DFT results

Task: estimate the PBE+D3(BJ) result for CuScSbCl (space group R3m).
Answer: volume per atom 21.7 Å3/atom